{"compound": "VFeBr6", "space_group": "R3", "method": "rev-vdW-DF2", "remark": "not the ground state", "E_f [eV atom⁻¹]": -0.90}
{"compound": "Sc3Al", "space_group": "Pm-3m", "method": "PBEsol", "E_f [eV atom⁻¹]": -0.26}
{"compound": "α-SnSe", "space_group": "Pnma", "system": "sheet, 1 layer", "method": "PET-MAD-S 1.6 (machine-learned potential)", "remark": "doubtful: it includes the strain energy of another functional's geometry", "E_f [eV atom⁻¹]": -0.35}
{"compound": "Pt2Mo2SSe4Te3", "space_group": "Pm, monoclinic", "method": "LDA", "remark": "doubtful: it includes the strain energy of another functional's geometry", "E_f [eV atom⁻¹]": -0.25}
{"compound": "BiSbSeTe2", "space_group": "R3m, rhombohedral", "system": "atomically thin sheet, 1-layer-thick film", "method": "PET-OMat-S+D3(BJ) (machine-learned potential)", "E_f [eV atom⁻¹]": -0.17}
{"compound": "BiAgKCsI2Br4", "space_group": "I-4m2, tetragonal", "method": "PET-OMAD-S (machine-learned potential)", "E_f [eV atom⁻¹]": -1.11}
{"compound": "Bi5SbTe9", "system": "atomically thin sheet", "method": "r²SCAN", "E_f [eV atom⁻¹]": -0.23}
{"compound": "PbSn2Ge5Te2Se6", "space_group": "Cm, monoclinic", "method": "PET-MAD-S 1.6 (machine-learned potential)", "remark": "doubtful: it includes the strain energy of another functional's geometry", "E_f [eV atom⁻¹]": -0.22}
{"compound": "Sn8AuPd", "space_group": "C222, orthorhombic", "method": "PBEsol", "E_f [eV atom⁻¹]": -0.21}
{"compound": "MgCo6Si5Ge", "space_group": "P-6m2", "method": "PET-OMat-S (machine-learned potential)", "E_f [eV atom⁻¹]": -0.40}
{"compound": "Zr2CN", "space_group": "P4/mmm, tetragonal", "method": "PET-MAD-S 1.6 (machine-learned potential)", "E_f [eV atom⁻¹]": -1.57}
{"compound": "Sn8Te3SSe4", "system": "atomically thin sheet", "method": "PET-OMAD-S (machine-learned potential)", "E_f [eV atom⁻¹]": -0.29}
{"compound": "K3Mo2O7I", "space_group": "P63/mmc", "method": "LAK", "remark": "doubtful: it includes the strain energy of another functional's geometry", "E_f [eV atom⁻¹]": -2.28}
{"compound": "ZnCuPt2", "space_group": "Fm-3m, cubic", "method": "MACE-MPA-0 (machine-learned potential)", "E_f [eV atom⁻¹]": -0.36}
{"compound": "Co3Al", "space_group": "Pm-3m, cubic", "method": "PBEsol", "remark": "doubtful", "E_f [eV atom⁻¹]": -0.16}
{"compound": "AlGaIn3P5", "space_group": "R3m, rhombohedral", "method": "LAK", "remark": "doubtful: it includes the strain energy of another functional's geometry", "E_f [eV atom⁻¹]": -0.51}
{"compound": "ordered In0.5Ga0.5P", "space_group": "Cm, monoclinic", "method": "PET-MAD-S 1.6 (machine-learned potential)", "E_f [eV atom⁻¹]": -0.43}
{"compound": "PtNiGeSi", "space_group": "P4mm", "method": "PBEsol", "E_f [eV atom⁻¹]": -0.42}
{"compound": "ZnCdMg2O4", "space_group": "C2/m, monoclinic", "method": "r²SCAN", "remark": "doubtful: it includes the strain energy of another functional's geometry", "E_f [eV atom⁻¹]": -2.16}
{"compound": "spinel In2MgO4", "space_group": "Fd-3m, cubic", "method": "SevenNet-0+D3(BJ) (machine-learned potential)", "E_f [eV atom⁻¹]": -1.98}
{"compound": "Bi4Sb2Se3Te6", "space_group": "Cm", "method": "PET-OMAD-S+D3(BJ) (machine-learned potential)", "E_f [eV atom⁻¹]": -0.24}
{"compound": "BiMnSbTe4", "space_group": "R3m, rhombohedral", "system": "atomically thin sheet, 1-layer-thick film", "method": "PBE+D3(BJ)", "E_f [eV atom⁻¹]": -0.11}
{"compound": "FeCrTe2", "space_group": "P-3m1, trigonal", "method": "RPBE", "remark": "doubtful: it includes the strain energy of another functional's geometry", "E_f [eV atom⁻¹]": 0.07}
{"compound": "ordered AlP0.5Sb0.5", "space_group": "P3m1, trigonal", "method": "MACE-MPA-0+D3(BJ) (machine-learned potential)", "E_f [eV atom⁻¹]": -0.26}
{"compound": "NiCoFe2", "space_group": "P4/mmm, tetragonal", "method": "MACE-MPA-0 (machine-learned potential)", "E_f [eV atom⁻¹]": 0.00}
{"compound": "Pd3Zn", "space_group": "P63/mmc", "method": "MS2", "remark": "doubtful: it includes the strain energy of another functional's geometry", "E_f [eV atom⁻¹]": -0.29}
{"compound": "WMo3SeTe7", "space_group": "P3m1", "method": "r²SCAN+rVV10", "E_f [eV atom⁻¹]": -0.30}
{"compound": "GaCa2Sb", "space_group": "Amm2, orthorhombic", "method": "PBE+D4", "remark": "doubtful: it includes the strain energy of another functional's geometry", "E_f [eV atom⁻¹]": -0.62}
{"compound": "ordered Ge0.5Si2.5N4", "space_group": "Pm, monoclinic", "method": "PET-OMat-S (machine-learned potential)", "E_f [eV atom⁻¹]": -0.97}
{"compound": "Al4ZnMgSe8", "space_group": "F-43m, cubic", "method": "PBE", "E_f [eV atom⁻¹]": -0.92}
{"compound": "Ba2ZnO3", "space_group": "C2/c", "method": "LDA", "remark": "doubtful: it includes the strain energy of another functional's geometry", "E_f [eV atom⁻¹]": -2.68}
{"compound": "TiWRu2", "space_group": "P4/mmm", "method": "PET-OMat-S (machine-learned potential)", "E_f [eV atom⁻¹]": -0.27}